{"compound": "W2Os", "space_group": "I4/mcm", "method": "DFT-PBE", "volume per atom [A^3/atom]": 16}